Simulation summary

| Crystal | Space group | Theory | Remark | Formation energy [eV per atom] |
|---|---|---|---|---|
| tetragonal ordered In<sub>0.5</sub>Al<sub>0.5</sub>Ge | P4/mmm | HSE06 | doubtful: it includes the strain energy of another functional's geometry | 0.24 |
| MgTiPdIn | F-43m | HSE06 | - | -0.39 |